DFT results

| crystal | symmetry | case | method | remark | result | experimental value |
|---|---|---|---|---|---|---|
| ScAlO3 (scandium orthoaluminate) | P63/mmc, #194 | - | DFT-PBEsol | - | wavenumber of the lowest-lying optical phonon at the Brillouin zone centre (negative if imaginary) -77.49 cm^-1; ε∞ (isotropic average) 4.182; orientationally averaged refractive index in the long-wavelength limit 2.045; optical anisotropy Δn (ne − no) -0.027 | - |
| Y3GaO6 | Cmc21, #36 | uniaxial [100] strain of +0.8% | DFT-PBEsol | - | mean atomic volume 13.1 Å³/atom | - |
| AlNbO4 | P21212 | -1% biaxial strain in the (100) plane | DFT-PBEsol | - | static dielectric constant ε0 45.9 | unstrained AlNbO4 (C2/m): static permittivity 12 (ceramic, at microwave frequency) |
| AlAs2GaN4 | I-4, #82 | - | PET-OMat-S (machine-learned potential) | - | mean atomic volume 13.4 Å³/atom | - |
| Pb2HFBr2 | P-4m2, #115 | - | MS2 | - | average electron effective mass 0.36 m_0 | - |
| NbCo4Pt | F-43m, #216 | (001)-plane biaxial strain: +3%, cell clamped out of plane | DFT (LDA) | - | net magnetization 0.72 μB/atom | - |
| MgZn2O3 | P3m1, #156 | uniaxial [11-20] strain of +1.2% | DFT-r2SCAN | - | wavenumber of the lowest-lying optical phonon at the Brillouin zone centre (negative if imaginary) 57.26 cm^-1; ε∞ (isotropic average) 3.723; orientationally averaged refractive index in the long-wavelength limit 1.929 | - |
| MgCd3SSe3 | P3m1, #156 | - | DFT-HSE06 | - | calculated Eg 2.00 eV | - |
| LiAgB2S4 | I-4 | - | PBEsol+D3(BJ) | - | direction-averaged hole mass mh (harmonic mean) 1.037 m_0 | - |
| SiTe2 (silicon ditelluride) | Pa-3, #205 | uniaxial [111] strain of +0.8% | OFR2 | - | average DOS within approximately ±0.4 eV of the Fermi level 0.579 states/eV per atom | - |
| RuAgCo | Pmm2, #25 | - | r²SCAN-L | - | average DOS within approximately ±0.2 eV of the Fermi level 1.006 states/eV per atom; spin polarisation near the Fermi level -44.58 %; largest on-site spin moment 1.927 Bohr magnetons | - |
| BaTiRuO6 | P-31m, #162 | at a pressure of 3 GPa | DFT-r2SCAN | - | unit-cell parameter a 5.250 Å; cell parameter along the c axis 10.65 Å; ρ_calc 4.996 g/cm3; average nearest-neighbor distance 1.994 Å; shortest Ru–neighbor distance in the first coordination shell 1.913 Å; distance from ruthenium to the furthest atom in its first coordination sphere 1.913 Å | - |
| Sc8Te3Se9 | C2 | - | DFT-PBEsol | - | mean atomic volume 24.5 Å³/atom | - |
| Ti5Ru4Al | P4/mmm, #123 | - | DFT-HSE06 | without LO-TO splitting | highest phonon wavenumber at q = 0 (without LO–TO splitting) 387 cm^-1 | - |
| C3F6 | P-1, #2 | at a pressure of 4 GPa | rVV10 | - | wavenumber of the lowest-lying optical phonon at the Brillouin zone centre (negative if imaginary) 59.48 cm^-1 | - |
| ZnAl2S4 (zinc aluminum sulfide) | P-3m1, #164 | - | HSE06+D3 | - | average electron effective mass 0.55 m_0 | - |
| Mg2CoCuO6 | R3, #146 | in the Mg2IrCuO6 lattice | DFT-HSE06 | doubtful | largest on-site spin moment 1.034 Bohr magnetons | - |
| CsInBiH | P3m1, #156 | (0001)-plane biaxial strain: +2%, cell clamped out of plane | BLYP | - | total energy per atom referenced to zero strain 4.102 meV atom⁻¹; average of the two in-plane principal stresses (tension taken as positive) 0.837 GPa | - |
| orthorhombic copper metagermanate | - | - | optB88-vdW | doubtful: the run may have ended in a false, metastable or unconverged electronic or spin state | average DOS within approximately ±0.2 eV of the Fermi level 0.537 states/eV per atom; largest on-site spin moment 0.000 Bohr magnetons | - |
| AuAgNi6In4 | P3m1, #156 | - | DFT-PBEsol | - | average DOS within approximately ±0.4 eV of the Fermi level 0.586 states/eV per atom | - |
| CaPt2GaPb | P4/nmm, #129 | - | optB88-vdW | - | average DOS within approximately ±0.2 eV of the Fermi level 0.521 states/eV per atom | - |
| SrCoRh4P2 | Immm | - | DFT-PBEsol | - | ΔEf -0.69 eV/atom | - |
| TiMn2P2 | I4/mmm, #139 | - | DFT-r2SCAN | - | average DOS within approximately ±0.2 eV of the Fermi level 0.749 states/eV per atom | - |
| Zr2NbRh2 | Immm, #71 | - | optB88-vdW | - | mean atomic volume 19.0 Å³/atom | - |